Computed values

When ScNiSi/4H-SiC(0001) is calculated with r²SCAN with HSE06 band edges (remark: this method failed its lab check), the barrier height ΦBn is 1.11 eV and the barrier height ΦBp is 2.03 eV.

We ran r²SCAN+rVV10 with HSE06 band edges on Nb(110) in contact with SrO-terminated SrTiO₃(001) and found that its barrier height ΦBn is 0.07 eV.

We ran r²SCAN with HSE06 band edges on Ru₂P/GaN(10-10) (remark: this method failed its lab check) and found that its barrier height ΦBn is 1.31 eV and its barrier height ΦBp is 1.85 eV.

We ran r²SCAN with hybrid band edges on Ho₂Si₂O₇ on a Si substrate (remark: a learned potential made the glass; this method failed its lab check; 4f levels left out) and found that its conduction-band offset (Ho₂Si₂O₇ minus Si) is 2.072 eV and its valence-band offset (Si minus Ho₂Si₂O₇) is 4.111 eV.

We ran r²SCAN+rVV10 with HSE06 band edges on Zn(0001) in contact with KCl(001) and found that its barrier height ΦBn is 3.02 eV.

When NiSi₂(110) contact to Si(110) with selenium substituted for silicon at the interface (1.59×10¹⁴ per cm²) is calculated with HSE06 (remark: an idealized interface; the same calculation in r2SCAN failed its lab check), the electron SBH is 0.33 eV and the hole Schottky barrier height is 0.82 eV.

When MoNi₄/diamond(001) is calculated with r²SCAN with HSE06 band edges (remark: this method failed its lab check), the barrier height ΦBn is 4.40 eV and the barrier height ΦBp is 0.90 eV.

When TaS₂/diamond(111) is calculated with r²SCAN with HSE06 band edges (remark: this method failed its lab check), the barrier height ΦBn is 4.15 eV and the barrier height ΦBp is 1.14 eV.

When Pt₃In/ZnO(0001) is calculated with r²SCAN with HSE06 band edges (remark: this method failed its lab check), the barrier height ΦBn is 0.78 eV and the barrier height ΦBp is 1.72 eV.

When Sc₃Si₅/AlN(000-1) is calculated with r²SCAN with HSE06 band edges (remark: this method failed its lab check), the barrier height ΦBn is 1.91 eV and the barrier height ΦBp is 3.70 eV.

When Be₂Fe/4H-SiC(0001) is calculated with r²SCAN with HSE06 band edges (remark: this method failed its lab check), the barrier height ΦBn is 1.40 eV and the barrier height ΦBp is 1.74 eV.

We ran r²SCAN with HSE06 band edges on W₅Si₃/BAs(001) (remark: this method failed its lab check) and found that its barrier height ΦBn is 1.36 eV and its barrier height ΦBp is 0.40 eV.